Computed values

Q: What does r²SCAN give for Sn3Zn3La2Sr (space group P63/mcm, No. 193)?
A: The E_f is -0.67 eV per atom.

Task: estimate the HSE06 result for MgCa2P2 (space group Cmc21, No. 36).
Answer: E_f -1.17 eV per atom